Calculated properties

- Zn4SeS3 (P-43m), substitutional F impurity at the S site, atomically ordered alloy: hybrid DFT (HSE06) (remark: the host's gap may be too narrow; this method missed its lab check) ε(+1/−1) − Ev 2.32 eV, Ec − ε(+1/−1) 0.72 eV
- wurtzite AlN (P63mc), Li on Al's site, net spin 3 μB at charge +1 and 2 μB at charge 0, in a metastable form at charge 0: hybrid DFT (HSE06) (remark: the spin is unsure) ε(+1/0) − Ev 0.53 eV, Ec − ε(+1/0) 5.07 eV
- zinc(II) oxide, vacancy-N pair (V_Zn–N_O), spin-polarized, total moment 2 μB at charge state -1 and 1 μB at charge state -2: hybrid DFT (HSE06) (remark: one charge is never the lowest (negative U)) ε(−1/−2) − Ev 1.44 eV, Ec − ε(−1/−2) 1.10 eV
- cubic SrTiO3 (Pm-3m), As on O's site: G0W0@r2SCAN + r2SCAN relaxation energies (remark: a charge may not be stable; the host's gap is unsure; not converged with the cell's size; not checked against measurements) ε(+6/+5) − Ev 0.33 eV
- OH on Se's site in free-standing monolayer SnSe (puckered): r2SCAN+rVV10 (remark: such values missed their lab check) ε(+1/−1) − Ev 0.87 eV, Ec − ε(+1/−1) 0.52 eV, (+1/-1) charge transition level relative to the vacuum level -3.78 eV
- interstitial Ni in amorphous Hf2Si2O5N2, lowest-energy site per supercell, averaged over supercells: r2SCAN+rVV10 on r2SCAN geometries (remark: not checked against measurements; a learned potential made the glass) ε(+2/+1) − Ev 1.59 eV, ε(+1/0) − Ev 1.71 eV, ε(0/−1) − Ev 2.92 eV
- single Sn impurity in hydrogenated a-SiC with 42% H, lowest-energy site per supercell, averaged over supercells: r2SCAN+rVV10 on r2SCAN geometries (remark: not checked against measurements; the glass is a bond-switching model; inside a band) ε(+2/+1) − Ev -0.11 eV
- theta-aluminum oxide, substitutional Mg impurity at the Al site, Al site, CN = 6 (O), d_avg = 1.93 Å, M = 2 μB (q = +1), 1 μB (q = 0): HISS (remark: this method missed its lab check) ε(+1/0) − Ev 0.78 eV, Ec − ε(+1/0) 7.06 eV
- YAl3N4 (Cm), Pb on Al's site, an ordered alloy, on the 2a site with 4 N neighbours at a mean 1.96 Å: DD-RSH-CAM (remark: spin-orbit coupling matters here, and is left out; a charge may not be stable; this method missed its lab check) ε(+1/0) − Ev 2.52 eV, Ec − ε(+1/0) 1.73 eV, ε(0/−1) − Ev 2.53 eV, Ec − ε(0/−1) 1.73 eV, ε(−1/−2) − Ev 4.06 eV, Ec − ε(−1/−2) 0.20 eV
- monoclinic arsenic tritelluride, substitutional Ba impurity at the As site, Wyckoff position 4i, 3-fold coordinated by Te, average bond length 2.67 Å: hybrid DFT (HSE06) (remark: a lower state may be missing; a charge may not be stable; not converged with the cell's size; spin-orbit coupling matters here, and is left out; this method missed its lab check) ε(+1/−1) − Ev 0.06 eV, Ec − ε(+1/−1) 0.67 eV
- bromellite (beryllia), substitutional F impurity at the O site, total magnetization (μB): 1 for q = -2, 0 for q = -3, metastable minimum for q = -3: HISS (remark: one charge is never the lowest (negative U); this method missed its lab check) ε(−2/−3) − Ev 9.63 eV, Ec − ε(−2/−3) 1.21 eV
- diamond (carbon), vacancy-O pair (V_C–O_C), most stable configuration of each charge state: hybrid DFT (HSE06) (remark: the spin is unsure) ε(0/−1) − Ev 3.01 eV, pressure coefficient of the (0/-1) charge transition level with respect to the valence band edge 11 meV/GPa, pressure coefficient of the (0/-1) transition level relative to the conduction band, as depth below the CBM -6 meV/GPa
- Hf_Mo–H_ad complex in free-standing monolayer 2H-MoSe2: rev-vdW-DF2 (remark: depends on the cell's size; the same atoms are lower as another defect; such values missed their lab check) ε(+1/0) − Ev -0.23 eV, Ec − ε(+1/0) 1.72 eV, (+1/0) charge transition level relative to the vacuum level -5.76 eV
- silicon carbodiimide nitride (Aea2), P in an interstitial position: hybrid DFT (HSE06) (remark: a lower state may be missing; the carriers may be the host's own; a charge may not be stable; the host's gap may be too narrow; this method missed its lab check) ε(−1/−2) − Ev 4.64 eV, Ec − ε(−1/−2) 1.14 eV, ε(−2/−3) − Ev 4.93 eV, Ec − ε(−2/−3) 0.86 eV
- BiSbTe3 (P2/m), substitutional Ga impurity at the Bi site, atomically ordered alloy: DD-RSH-CAM (remark: an unsure finite-size correction; spin-orbit coupling matters here, and is left out; a charge may not be stable; a lower state may be missing; this method missed its lab check) ε(0/−2) − Ev 0.32 eV, Ec − ε(0/−2) 0.15 eV
- cubic Y2O3 (Ia-3), Cl on O's site, net spin 1 μB at charge 0 and 2 μB at charge -1: hybrid DFT (HSE06) ε(0/−1) − Ev 5.16 eV, Ec − ε(0/−1) 0.50 eV